First-principles data

| Formula | System | Theory | Remark | Interatomic distance between Mg and the closest of the carbon atoms neighboring it or its unrelaxed position [Å] | Longitudinal spring constant between magnesium and its nearest carbon atom among the neighbors of its relaxed and initial positions [eV/Å²] | Mg–C distance for the 2nd to 3rd nearest C atoms among the neighbors of Mg and of its initial site [Å] | Longitudinal force constant between Mg and each of the 2nd to 3rd nearest C atoms neighboring it or its starting site [eV/Å²] | Mg–Si distance for the 2 nearest Si atoms among the neighbors of Mg and of its initial site [Å] | Longitudinal force constant between Mg and each of the 2 nearest Si atoms neighboring it or its starting site [eV/Å²] |
|---|---|---|---|---|---|---|---|---|---|
| 4H-SiC | Mg on the C site (Mg(C)), 4H structure, C(k) site, charge state 0, Mg off-site as in an interstitial–vacancy complex | HSE06 | from a small supercell, whose images affect the defect strongly | 2.07 | 6.8 | 2.11 | 5.2 | 2.25 | 12.6 |